First-principles data

- dried amorphous SiO2 surface with strained, exposed Si and a free OH density of 1.4 nm⁻², Zr atom (in C9H24N3Zr; bonded to 3 N, and to 3 O of the surface) of reacted Zr(NEtMe)4 (split into C9H24N3Zr (on O and Si) and C3H8N (on Si)), adsorbed at a surface density of 0.69 × 10¹⁴ per cm²: r2SCAN+rVV10 (remark: one small patch, and a learned potential made the glass; the surface is metastable, as it has a lower form; other products may be lower) shortest bond length Zr-N 2.04 Å, longest bond length Zr-N 2.51 Å, shortest bond length Zr-O (to the surface) 2.05 Å, longest bond length Zr-O (to the surface) 2.58 Å, height above the adsorbate-free surface's top heavy atom 0.8 Å